1. GaSrP [Pnma, no. 62]: r²SCAN formation energy -0.95 eV/atom
2. Dy3TaO7 [C2221]: r²SCAN formation energy -3.75 eV/atom
3. TiCr3Ga2C2 [P3m1]: r²SCAN formation energy -0.28 eV/atom
4. U$_2$AgLi$_3$Te$_6$ [C2/m, no. 12]: r²SCAN+rVV10 formation energy -0.91 eV/atom
5. PuPdBaS$_3$ [P2$_1$/m, no. 11]: r²SCAN formation energy -1.82 eV/atom
6. PuCo$_2$CsBr$_8$ [R-3, no. 148]: r²SCAN+U+rVV10 formation energy -1.29 eV/atom
7. PtKGe$_2$ [Cmcm, no. 63]: r²SCAN formation energy -0.39 eV/atom
8. Sc$_2$N [R-3m, no. 166]: r²SCAN formation energy -1.42 eV/atom
9. TaTi$_4$Ge$_3$ [I4/mcm, no. 140]: r²SCAN formation energy -0.66 eV/atom
10. Fe2CrCl8 [Cm]: r²SCAN+U+rVV10 formation energy -1.12 eV/atom
11. ordered BaTe$_{0.5}$S$_{0.5}$ [P6$_3$/mmc, no. 194]: r²SCAN+rVV10 formation energy -2.22 eV/atom
12. Zn$_4$LaSr [Imm2, no. 44]: r²SCAN formation energy -0.32 eV/atom
13. Co$_2$Nb$_4$N [Fd-3m, no. 227]: r²SCAN formation energy -0.53 eV/atom
14. CuSr$_2$Ge$_2$Si [Fmmm, no. 69]: r²SCAN formation energy -0.59 eV/atom
15. KBrO$_4$ [Pnma, no. 62]: r²SCAN formation energy -0.42 eV/atom; vs experimental value: formation enthalpy -287.9 kJ/mol, or -0.4973 eV/atom (298 K)
16. FrCr5Se8 [C2/m]: r²SCAN formation energy -0.95 eV/atom